Simulation summary

When an oxygen adatom on copper (100) is calculated with DFT (PBEsol) (remark: the same calculation in r2SCAN+rVV10 missed its lab check on barriers), the hopping diffusion barrier in the easiest direction is 0.831 eV.
When a single Ru atom adsorbed on a pseudomorphic Nb bilayer on W(110) is calculated with r2SCAN+rVV10 (remark: not checked against measurements; the added element's arrangement is assumed), the hopping diffusion barrier in the easiest direction is 0.386 eV.